DFT results

crystal & method & remark & E$_{ads}$ (vs. isolated atom, negative = bound) [eV] \\
\hline
one W atom adsorbed on two Ru monolayers grown pseudomorphically on Rh(111) & RPBE & the same calculation in r2SCAN+rVV10 missed its lab check on metal adatoms; the added element's arrangement is assumed & -6.121 \\
a single Ta adatom on Cu(100) under 3% of biaxial tension & r²SCAN+rVV10 & this method missed its lab check on metal adatoms; the adatom is metastable, as it's lower once it enters or rearranges the surface; functionals disagree on its spin & -4.697 \\
isolated Co adatom on Al(111) whose top layer contains Ga at a fraction of 1/4 & PBEsol & the same calculation in r2SCAN+rVV10 missed its lab check on metal adatoms; the adatom is metastable, as it's lower once it enters or rearranges the surface; functionals disagree on its spin; the added element's arrangement is assumed & -4.327 \\
isolated Au_ad on Pt(111) (biaxial tension, ε = 3%) & PBEsol & the same calculation in r2SCAN+rVV10 missed its lab check on metal adatoms & -3.479 \\
single Sb atom adsorbed on Ni(111) & r²SCAN+rVV10 & not checked against measurements & -4.206 \\
single Fe atom adsorbed on Ru(0001) & RPBE & the same calculation in r2SCAN+rVV10 missed its lab check on metal adatoms & -3.743 \\
a single Ru adatom on one layer of pseudomorphic Ru on W(110) & r²SCAN+rVV10 & this method missed its lab check on metal adatoms; the slab's magnetism may be an artefact; the clean slab's structure differs between functionals; the added element's arrangement is assumed & -7.777 \\